First-principles data

## ZrV<sub>6</sub>MnFe (space group Cm)
r²SCAN results
cell volume per atom: 13.4 Å³/atom